First-principles data

Crystal; Case; Functional; Remark; Mean cation Bader charge q_Bader in cation plane 1 [e]; Mean cation Bader charge q_Bader in cation plane 2 [e]; Mean cation Bader charge q_Bader in cation plane 3 [e]; Mean cation Bader charge q_Bader in cation plane 4 [e]; Mean cation Bader charge q_Bader in cation plane 5 [e]; Mean cation Bader charge q_Bader in cation plane 6 [e]
orthorhombic (Pca2_1) Hf₀.₅Zr₀.₅O₂(001) ferroelectric capacitor with Mo(110) electrodes at zero bias; 8 cation planes, ordered alloy film, bcc Mo strained in-plane to the film, monodomain with abrupt interfaces, P from cubic fluorite, up-polarized (bottom to top), one interstitial H between planes 4 and 5 of cations from the bottom, density one per 79 Å², neutral cell, planes numbered from the interface P points away from; r2SCAN+rVV10; not checked against measurements; 2.43; 2.67; 2.67; 2.67; 2.67; 2.67